Simulation summary

Task: estimate the TASK result for S on N's site with added H near the interface of Si3N4 on the polar faces of GaN (3.9 Å into the GaN from interface 1, the Ga face, (0001), of GaN against Si3N4) (remark: one site in one model; shallow levels aren't counted).
Answer: stable charge state q at EF = EV (GaN) 2 e and favored charge state under n-type-limit conditions, EF = EC of GaN 0.00 e